formula; symmetry; system; functional; result
Tl3SrBiTe4; Cm; (010) facet; r²SCAN+rVV10; E_surf 0.4 J/m²
MgRu2O5; Pmn21; -; r²SCAN; ΔH_f -1.6 eV/atom
Ca5Pd3N5; P4/mmm; -; r²SCAN; average volume per atom 16 Å³ per atom
W2FePd; P-1; -; r²SCAN; "ρ_calc 14.84 g/cc; decomposition energy (negative if stable) 34 meV atom⁻¹; atomization energy per atom 6.20 eV/atom; electronic DOS g(E_F) 0.49 per eV per atom"